Simulation summary

compound; system; method; remark; result
reaction Cu(acac)* + H* → Cu* + Hacac* on Al/Cu-terminated θ-CuAl2(101); Hacac: acetylacetone (enol), acac: acetylacetonate; optB88-vdW//rev-vdW-DF2; "the same calculation in rev-vdW-DF2 missed its lab check; the surface itself rearranges; a lower path, on which other bonds change too, may exist; an earlier saddle may be higher"; activation energy Ea (reference: reactants adsorbed separately) 1.66 eV
CoH(PF₃)₄ on the Si-terminated (111) surface of CoSi₂ precovered with 6.1 Co/nm²; simulation cell of 1.49 nm² in the surface plane; rev-vdW-DF2; an adsorbed state may be short-lived; "nearest surface Co distance from adsorbate H 1.69 Å; longest Co-P bond length in the adsorbate 2.09 Å; longest F-P bond length in the adsorbate 1.60 Å; d(Co–H) in the adsorbate 1.65 Å"
InMe3 adsorbed on fluorinated α-Al2O3(0001), with 5.1 terminal F and 5.1 bridging F per nm²; adsorbed as the whole molecule, 0.73 per square nanometre; RPBE-D3//r²SCAN+rVV10; "not checked against measurements; partly dissociated, with a bond stretched by over 18%; at best metastable, as a reacted form is lower in r2SCAN+rVV10; a bond of the surface opens"; adsorption energy, defined as E(adsorbate/surface) − E(surface) − E(free adsorbate) -1.12 eV
adsorbed CH₃C(C)(CH₃)NH₂ on W(110); -; rev-vdW-DF2; -; "Bader net charge Q_ads -0.94 e; work function change upon adsorption at one adsorbate per 1.14 nm² -0.94 eV; ω_max of the adsorbate (harmonic) 3430 cm⁻¹"